Al1 Cu1 S1 Se1 (R3m) | PET-MAD-S 1.6 (machine-learned potential) | incompressibility 60 GPa
BaLaSi4 (P2/m) | PET-OMAD-S (machine-learned potential) | incompressibility 67 GPa